Simulation summary

rMS-RPBEl gives a vacancy-ordered double perovskite cesium hafnium bromide(111) slab (6.2 Å film) a theoretical band gap of 3.78 eV.
v2-sregTM predicts that arsenopyrite-type FeAsTe has a theoretical band gap of 0.91 eV.
HSE12s gives a rhombohedral In4ZnP4S(11-20) slab in R3m (6.2 Å film) a theoretical band gap of 1.26 eV.
DFT (PBEsol) gives a tetragonal CdCsAs(100) slab in P4/nmm (6.9 Å film) a theoretical band gap of 0.35 eV.